IrF6 adsorbed on Si-terminated IrSi(011) (axes b < a < c) precovered with 3.8 N(CH3)2 per nm², slab area 1.57 × 10⁻¹⁴ cm² per cell by rev-vdW-DF2 (remark: this method missed its lab check on clean surfaces; the layer rearranges into a higher form than its reference, and a lower one may exist) -> adsorption energy (negative if bound) -4.71 eV
TiBr4 adsorbed on Al-terminated Al3Ti(110) precovered with 3.6 CH3CH(CH2)CH3 per nm², 1.4 nm² cell by r²SCAN+rVV10//rev-vdW-DF2 (remark: the same calculation in rev-vdW-DF2 missed its lab check on clean surfaces; the program warned about an electronic state; an adsorbed state may be short-lived) -> adsorption energy (negative if bound) -0.68 eV
Ir(C$_{2}$H$_{4}$)$_{2}$(acac) adsorbed on Ir(111) precovered with 15.5 Zn per nm², 1.61 nm² cell, acac: acetylacetonate by optB88-vdW//rev-vdW-DF2 (remark: the same calculation in rev-vdW-DF2 missed its lab check on clean surfaces) -> adsorption energy (negative if bound) -1.06 eV
RuCp2 adsorbed on bare amorphous HfO2, non-dissociative adsorption, θ = 0.84 nm⁻² by r²SCAN+rVV10 (remark: not checked against measurements; one small patch, and a learned potential made the glass) -> adsorption energy (negative if bound) -1.18 eV
CH2CHCH2-precovered Rh(111) (3.0 CH2CHCH2 per nm²) with adsorbed (CH3)2NNH2, lateral cell area: 1.01 nm² by optB88-vdW//rev-vdW-DF2 (remark: the same calculation in rev-vdW-DF2 missed its lab check on clean surfaces) -> adsorption energy (negative if bound) -1.00 eV, change in adsorption energy from the clean surface (positive if weaker) 0.73 eV
TaCl5 adsorbed on GaN(0001), with NH2 on three in four of the top Ga atoms and NH3 on the rest, coverage 0.95 per nm², intact by rev-vdW-DF2//r²SCAN+rVV10 (remark: not checked against measurements; the slab has an unscreened polarization field) -> adsorption energy (negative if bound) -0.50 eV
RuCp2 adsorbed on Ru(0001) precovered with 7.5 CO per nm², 1.59 nm² cell by rev-vdW-DF2 (remark: this method missed its lab check on clean surfaces) -> adsorption energy (negative if bound) -1.55 eV, change in adsorption energy from the clean surface (positive if weaker) -0.43 eV
HCHO adsorbed on the nitrogen-terminated (10$\bar{1}$1) face of epsilon-phase TaN by r²SCAN+rVV10//rev-vdW-DF2 (remark: the same calculation in rev-vdW-DF2 missed its lab check) -> adsorption energy (negative if bound) -3.55 eV, formation energy (against CH4(g), H2O(g) and H2(g)) -0.94 eV
NiCl2 adsorbed on Al/Ni-terminated NiAl(110) precovered with 5.3 C2H5 per nm², 0.94 nm² cell by RPBE//rev-vdW-DF2 (remark: the same calculation in rev-vdW-DF2 missed its lab check on clean surfaces; the layer rearranges into a lower form than its reference) -> adsorption energy (negative if bound) -0.64 eV, change in adsorption energy from the clean surface (positive if weaker) 1.36 eV
MgCp2 adsorbed on bare Cu2O(111), non-dissociative adsorption, θ = 0.81 nm⁻² by rev-vdW-DF2//r²SCAN+rVV10 (remark: not checked against measurements; partly dissociated, with a bond stretched by over 18%; a bond of the surface opens) -> adsorption energy (negative if bound) -2.38 eV
Cu(Me-amd) adsorbed on Al-terminated θ-CuAl2(001) precovered with 2.7 CH3CH(CH2)CH3 per nm², 1.46 nm² cell, Me-amd: N,N'-dimethylacetamidinate by rev-vdW-DF2 (remark: this method missed its lab check on clean surfaces; the surface itself rearranges; the search may have missed a lower arrangement of the layer) -> adsorption energy (negative if bound) -4.41 eV
CO adsorbed on Ru/Si-terminated CsCl-type RuSi(110) precovered with 12.3 O per nm², slab area 0.97 × 10⁻¹⁴ cm² per cell by r²SCAN+rVV10//rev-vdW-DF2 (remark: the same calculation in rev-vdW-DF2 missed its lab check on clean surfaces; the surface itself rearranges; the layer rearranges into a lower form than its reference; the search may have missed a lower arrangement of the layer; may include a further rebuilding of the surface) -> adsorption energy (negative if bound) -0.95 eV, change in adsorption energy from the clean surface (positive if weaker) 0.92 eV
Si$_{2}$Cl$_{6}$ adsorbate on the Co/Si-terminated CoSi(100) surface carrying 1.9 C2H5C5H4 per nm², slab area 1.56 × 10⁻¹⁴ cm² per cell by optB88-vdW//rev-vdW-DF2 (remark: the same calculation in rev-vdW-DF2 missed its lab check on clean surfaces) -> adsorption energy (negative if bound) -1.68 eV
atomic I adsorbed on Si-terminated NiSi2(111) precovered with 15.6 Ni per nm², 1.15 nm² cell by optB88-vdW//rev-vdW-DF2 (remark: the same calculation in rev-vdW-DF2 missed its lab check on clean surfaces) -> adsorption energy (negative if bound) -2.85 eV, change in adsorption energy from the clean surface (positive if weaker) -0.32 eV
CO adsorbed at the bare WC(0001) surface terminated by W atoms, non-dissociative adsorption, θ = 1.14 nm⁻² by r²SCAN+rVV10 (remark: this method missed its lab check) -> adsorption energy (negative if bound) -2.00 eV
Si$_{2}$Cl$_{6}$ on freestanding 1L-WSe$_{2}$, non-dissociative adsorption, θ = 0.66 nm⁻² by HSE06-D3//r²SCAN+rVV10 (remark: not checked against measurements) -> adsorption energy (negative if bound) -0.88 eV
W(CO)6 adsorbed on bare In0.5Ga0.5As(110), coverage 0.69 per nm², intact by r²SCAN+rVV10 (remark: this method missed its lab check; the alloy is an ordered stand-in) -> adsorption energy (negative if bound) -0.59 eV
AlMe2(OiPr) adsorbed on α-cristobalite SiO2(101) with 4.9 F per nm², non-dissociative adsorption, θ = 0.61 nm⁻² by RPBE-D3//r²SCAN+rVV10 (remark: not checked against measurements; counts from the monomer, though the vapour can be largely dimers) -> adsorption energy (negative if bound) -0.83 eV
SiH$_{2}$Cl$_{2}$ on the fluorinated (0001) surface of wurtzite ZnO, bridging F density 5.6 nm⁻², non-dissociative adsorption, θ = 0.92 nm⁻² by ωB97M-V//r²SCAN+rVV10 (remark: not checked against measurements; the slab has an unscreened polarization field; at best metastable, as a reacted form is lower in r2SCAN+rVV10; a bond of the surface opens) -> adsorption energy (negative if bound) -1.00 eV
MoBr$_{3}$ adsorbed on the Si-terminated Mo$_{3}$Si(110) surface precovered with 17.7 Si atoms/nm², slab area 1.35 × 10⁻¹⁴ cm² per cell by optB88-vdW//rev-vdW-DF2 (remark: the same calculation in rev-vdW-DF2 missed its lab check on clean surfaces; the surface itself rearranges; an adsorbed state may be short-lived; the search may have missed a lower arrangement of the layer) -> adsorption energy (negative if bound) -4.30 eV, change in adsorption energy from the clean surface (positive if weaker) 0.18 eV
AlH(CH$_{3}$)$_{2}$ on Al/Ir-terminated IrAl(110) in the presence of preadsorbed iridium (15.6 × 10¹⁴ atoms/cm²), slab area 1.02 × 10⁻¹⁴ cm² per cell by rev-vdW-DF2 (remark: this method missed its lab check on clean surfaces; a bond is so stretched that an adsorbate may be little more than its pieces; a pose with a barely broken bond is lower; an adsorbed state may be short-lived; it may split as it lands) -> adsorption energy (negative if bound) -3.34 eV
BCl$_{3}$ on InP(100)-(2×2) whose top layer is P dimers, each capped by one H, non-dissociative adsorption, θ = 0.72 nm⁻² by RPBE-D3//r²SCAN+rVV10 (remark: not checked against measurements) -> adsorption energy (negative if bound) -1.04 eV
EtSH adsorbed on hydroxylated α-Al2O3(0001), with 5.1 terminal OH and 5.1 bridging OH per nm², coverage 0.73 per nm², intact by HSE06-D3//r²SCAN+rVV10 (remark: not checked against measurements) -> adsorption energy (negative if bound) -0.73 eV
MoO$_{2}$I$_{2}$ adsorbed on Al-precovered Mo(110) with 14.3 Al atoms per nm², slab area 1.12 × 10⁻¹⁴ cm² per cell by optB88-vdW//rev-vdW-DF2 (remark: the same calculation in rev-vdW-DF2 missed its lab check on clean surfaces; it may split as it lands) -> adsorption energy (negative if bound) -4.33 eV, change in adsorption energy from the clean surface (positive if weaker) 1.81 eV